According to rev-vdW-DF2, the transition state for diffusion of F into the Al-terminated γ-TiAl(110) surface (indices of the four-atom cell, the most weakly bound atom of an adsorbed layer of 10.2 F atoms/nm² (7 per cell), with the others left on the surface, between its most stable site on the surface and that up to 2.15 Å deep) has a height of the fluorine atom over the uppermost atoms of the pristine surface of -2.34 angstrom, a F–Al NN distance of 1.84 angstrom, a F–Ti NN distance of 2.15 angstrom, a minimum separation between this F and the remaining F adatoms of 2.46 angstrom and a q_Bader(F) of -0.96 e.
At the rev-vdW-DF2 level, F absorbed interstitially just beneath the TiSi(210) surface with Si/Ti termination (axes b < c < a, the most weakly bound atom of an adsorbed layer of 10.3 F atoms/nm² (10 per cell), with the others left on the surface, most stable site 2.15 to 4.3 Å deep) shows a height of the fluorine atom over the uppermost atoms of the pristine surface of -4.18 angstrom, a F–Si NN distance of 1.88 angstrom, a F–Ti NN distance of 2.11 angstrom, a minimum separation between this F and the remaining F adatoms of 5.49 angstrom and a q_Bader(F) of -0.95 e.
At the rev-vdW-DF2 level, atomic F on the Mo/Si-terminated tetragonal MoSi2(110) surface (5 F adatoms per cell (9.3 nm⁻²), the most weakly bound one in its preferred site while the rest remain adsorbed) (remark: metastable, as a structure with a displaced host atom lies lower) shows a height of the fluorine atom over the uppermost atoms of the pristine surface of 2.00 angstrom, a F–Si NN distance of 1.70 angstrom, a minimum separation between this F and the remaining F adatoms of 2.45 angstrom and a q_Bader(F) of -0.81 e.
According to rev-vdW-DF2, F at the transition state for diffusion into the stepped Mo(321) surface (the least strongly bound of 10.8 F/nm² adsorbed atoms (6 per cell), the others staying on the surface, on the path between its preferred site in the top 2.15 Å and its preferred site 2.15 to 4.3 Å below the surface) has a height of the fluorine atom over the uppermost atoms of the pristine surface of -3.41 angstrom, a F–Mo NN distance of 1.97 angstrom, a minimum separation between this F and the remaining F adatoms of 4.04 angstrom and a q_Bader(F) of -0.82 e.